Calculated properties

We ran DFT-r2SCAN on AgZn$_2$BO$_4$ (No. 121) and found that its average on-site force constant of Ag is 82 N/m, its average on-site force constant of Zn is 155 N/m, its average on-site force constant of B is 434 N/m and its average on-site force constant of O is 271 N/m.